First-principles data

Sc2Zn2Ga (P4/mbm) / r2SCAN / resistivity times mean free path along worst axis 15.3 ×10⁻¹⁶ Ω m²
CoCrTeO6 (P-31c) / r²SCAN+U / resistivity times mean free path along worst axis 78.2 ×10⁻¹⁶ Ω m² / spin polarisation of current -100 %
SrMg2Au3 (Cmcm) / r2SCAN / resistivity times mean free path along worst axis 19.9 ×10⁻¹⁶ Ω m²
MgInGa (P-62m) / r2SCAN / resistivity times mean free path along worst axis 19.2 ×10⁻¹⁶ Ω m²
Sr3Pd2Ga9 (Immm) / r2SCAN / resistivity times mean free path along worst axis 26.9 ×10⁻¹⁶ Ω m²
Y2Mo2Ge2C (C2/m) / r2SCAN / resistivity times mean free path along worst axis 44.3 ×10⁻¹⁶ Ω m²
Pt4GeSi (P4/mmm) / r2SCAN / resistivity times mean free path along worst axis 17.9 ×10⁻¹⁶ Ω m²
Y3MgFe (C2/m) / r2SCAN / resistivity times mean free path along worst axis 44.3 ×10⁻¹⁶ Ω m²
Sr4GaGe3 (Pmm2) / r2SCAN / resistivity times mean free path along worst axis 809 ×10⁻¹⁶ Ω m²
CuMnSe2 (P-4m2) / r2SCAN / resistivity times mean free path along worst axis 25.0 ×10⁻¹⁶ Ω m² / spin polarisation of current 100 %
CaCuAl3 (Pnma) / r2SCAN / resistivity times mean free path along worst axis 63.1 ×10⁻¹⁶ Ω m²
SmCoSi (P4/nmm) / r2SCAN / resistivity times mean free path along worst axis 47.2 ×10⁻¹⁶ Ω m²
Nb4NiInC2 (P-6m2) / r2SCAN / resistivity times mean free path along worst axis 36.6 ×10⁻¹⁶ Ω m²
Nb2Au (I4/mmm) / r2SCAN / resistivity times mean free path along worst axis 13.4 ×10⁻¹⁶ Ω m²
LaAu6Al4 (P-6m2) / r2SCAN / resistivity times mean free path along worst axis 18.9 ×10⁻¹⁶ Ω m²
La3Pd4P4 (Immm) / r2SCAN / resistivity times mean free path along worst axis 138 ×10⁻¹⁶ Ω m²
Y2Ru3Si5 (Ibam) / r2SCAN / resistivity times mean free path along worst axis 126 ×10⁻¹⁶ Ω m²
Sc3Fe4Si4 (Immm) / r2SCAN / resistivity times mean free path along worst axis 33.7 ×10⁻¹⁶ Ω m²
V3Ru (Immm) / r2SCAN / resistivity times mean free path along worst axis 9.49 ×10⁻¹⁶ Ω m²
ScIr6Ga5 (Immm) / r2SCAN / resistivity times mean free path along worst axis 31.4 ×10⁻¹⁶ Ω m²
V2Mo6Al (C2/m) / r2SCAN / resistivity times mean free path along worst axis 17.7 ×10⁻¹⁶ Ω m²
Ir3Cu (R-3m) / r2SCAN / resistivity times mean free path along worst axis 8.98 ×10⁻¹⁶ Ω m²
MgHfGa (P6_3/mmc) / r2SCAN / resistivity times mean free path along worst axis 41.4 ×10⁻¹⁶ Ω m²
Mg2Ni2AuZn5 (P4/mbm) / r2SCAN / resistivity times mean free path along worst axis 12.7 ×10⁻¹⁶ Ω m²